Crystal & Symmetry & System & Method & Theoretical band-gap energy [eV] \\
\hline
Br6Cs2GaNa & Fm-3m, No. 225 & - & DD-r2SCANH & 4.12 \\
AuCNO & R-3, No. 148 & at 4 GPa & TASK & 2.32 \\